zinc-blende BN, nitrogen-on-boron antisite, charge +1, spin 1/2, about C3v symmetry, nucleus: B with 4 N at 1.55 to 1.57 Å, 2.8 Å from the atom with the most spin, mean of 3 alike / r2SCAN on HSE06 geometries / nuclear quadrupole coupling constant of ¹¹B -0.09 MHz / local spin population from Voronoi analysis 0.000 electrons
MgO (Fm-3m), B on Mg's site next to N on O's site, charge +1, spin 1/2, about Cs symmetry, nucleus: B with 2 O at 1.41 Å, 1 N at 1.44 Å and 3 Mg at 2.43 to 2.47 Å, part of the defect, 1.44 Å from the atom with the most spin / r2SCAN on HSE06 geometries (remark: this charge is never the stable one) / nuclear quadrupole coupling constant of ¹¹B 3.41 MHz / local spin population from Voronoi analysis -0.013 electrons